Calculated properties

Calculations on LiIO₂F₂ (Cmcm) with r²SCAN yield a field gradient Vzz (F) of 12.9 ×10²¹ V/m² and a field gradient's asymmetry (F) of 0.25.
Calculations on Y₂Rh₃IrGa₄ (P4̄m2) with r²SCAN yield a resistivity times mean free path along worst axis of 24.0 ×10⁻¹⁶ Ω m².